Computed values

r²SCAN+rVV10 run on a single Ni adatom on Al(111) finished: distance to the nearest Al atom (at the easiest hop's saddle) = 2.24 Å, height above the clean surface's outermost atom (at the easiest hop's saddle) = 1.48 Å, magnitude of its Hirshfeld spin moment (at the easiest hop's saddle) = 0.00 μB
r²SCAN+rVV10 run on a single Ru adatom on one layer of pseudomorphic Al on Ru(0001) (remark: the added element's arrangement is assumed) finished: distance to the nearest Al atom (at its lowest site) = 2.29 Å, height above the clean surface's outermost atom (at its lowest site) = 1.64 Å, magnitude of its Hirshfeld spin moment (at its lowest site) = 0.00 μB